Computed values

* a-InGaZnO4 model prepared by cooling at 270 K/ps, In atom (bonded to 6 O; 4.00 Å from the defect) at interstitial H (charge -1; as a hydroxyl; nearest metals Ga at 2.4 Å, In at 2.5 Å, Zn at 2.6 Å, In at 2.7 Å and Zn at 2.7 Å): LAK on r2SCAN geometries (remark: such values missed their lab check, which had only other elements; a learned potential made the glass; it may ionize in a larger cell; metals trap two of the electrons, and in HSE06 such forms are almost never as stable as charge +1; includes a lasting rearrangement of the glass) ¹¹⁵In quadrupolar coupling constant C_Q 122 MHz